Task: estimate the PBEsol result for a Li(Mg) center in cubic MgScZnIn (space group F-43m, cubic) (substituted fraction x = 1/8).
Answer: ΔE_sub -0.4 eV

Q: What does PBEsol+DMFT give for a film, in (10-10) orientation, of Ti3In (thickness t ≈ 10 Å)?
A: The calculated band gap is 0.0 eV.

Task: estimate the HSE06 result for the (001) surface of Ni8ZnSi2 (space group Immm) (15.8 Å film).
Answer: E_vac − EF 5.0 eV

Q: What does vdW-DF-cx give for Ca4Au3Bi (space group R-3m)?
A: The atomic volume is 25 Å3/atom.

Task: estimate the HSE06 result for the (101) surface of LaPd4In2 (space group I4/mmm) (13.1 Å film).
Answer: E_vac − EF 4.3 eV

Q: What does MACE-MPA-0 (machine-learned potential) give for the (11-20) surface of Co3NiCu3 (space group R3m) (6.2 Å film)?
A: The surface formation energy is 2.0 J m⁻².

Task: estimate the r2SCAN result for an Al(Ru) center in cubic Sr2TiRuO6 (space group Fm-3m, cubic) (substituted fraction x = 1/4) (remark: doubtful).
Answer: D(E) averaged from about 0.4 eV below to about 0.4 eV above EF 0.186 states/eV per atom

Q: What does r²SCAN+SOC give for trigonal Na2CdSTe (11-20) (space group P3m1, trigonal) (t_film = 11.4 Å) (remark: doubtful: it includes the strain energy of another functional's geometry)?
A: The surface formation energy is 0.4 J m⁻².

Task: estimate the r²SCAN+SOC result for CaInAs (space group P4/nmm).
Answer: D(E) averaged from about 0.2 eV below to about 0.2 eV above EF 0.274 states/eV per atom

Task: estimate the HSE06 result for CuAgCdGeSe2Te2 (space group P1).
Answer: atomic volume 28 Å3/atom

Q: What does rev-vdW-DF2 give for trigonal HfW2O8 (space group P-3m1, trigonal)?
A: The calculated min. direct gap is 3.788 eV.

Q: What does PBEsol give for a neutral S vacancy (site 4 of 4) in CdS (space group R3m) (32-atom cell)?
A: The calculated largest eigenvalue gap in the neighborhood of the Fermi level is 1.460 eV and the calculated occupied-unoccupied gap is 1.460 eV.
In the lab, undoped CdS (P63mc) shows a band gap of 2.4 eV (295 K).

Q: What does vdW-DF-cx give for trigonal LaScCuNi3 (space group P3m1, trigonal) (remark: doubtful: it includes the strain energy of another functional's geometry)?
A: The ΔE_mix vs. P6/mmm LaScCu4 and P6/mmm LaScNi4 is 0.624 meV atom⁻¹.

Q: What does PBEsol+U give for the (100) surface of PuOBr (space group P4/nmm) (10.1 Å film) (remark: doubtful: the run may have ended in a false, metastable or unconverged electronic or spin state)?
A: The conduction band minimum below the vacuum level is 3.4 eV.

Task: estimate the PBEsol result for a Ta(Pd) center in B2 PdCu (substituted fraction x = 1/16).
Answer: ΔE_sub -0.5 eV

Q: What does SCAN+rVV10 give for cubic Rh3Sn (space group Pm-3m, cubic)?
A: The formation energy is -0.2 eV/atom.